First-principles data

wurtzite gallium mononitride, Ga-site Ag, defect charge of -2 | DFT-PBEsol | dNN(Ag–N) 2.19 Å | radial force constant of the shortest Ag–N pair 5.0 eV/Å² | 2nd to 4th shortest Ag–N interatomic distance 2.22 Å | bond-stretching force constant between silver and each of its 2nd to 4th closest nitrogen atoms 4.7 eV/Å²